First-principles data

Q: What does r2SCAN + Landauer transport give for S at the Σ3 (111)[1-10] symmetric tilt grain boundary in bcc Mo (interstitial site, solute coverage 2.91 atoms/nm²) (remark: this method missed its lab check on pure metals' clean boundaries; may not be converged)?
A: The specific resistance added to the clean boundary's is 0.194 fΩ m², the specific resistance is 0.980 fΩ m², the mean electron reflection probability is 54.2 % and the Landauer conductance per area is 0.5533 ×10¹⁵ S/m².